First-principles data

crystal	space group	case	method	density of states within about 0.4 eV of the Fermi level [states/eV per atom]
niobium iridium silicide Nb2IrSi2	C2/m	-	DFT-r2SCAN	0.439
barium copper arsenide BaCuAs	P6_3/mmc	As_Cu⁰ defect, 24-atom supercell	DFT-PBEsol	0.236
B2In3Rh6Sn2	P-62m	Sn_In⁰ defect, 26-atom supercell	DFT-PBEsol	0.323
scandium tin silicide Sc3Sn2Si3	P-62m	-	MS2	0.414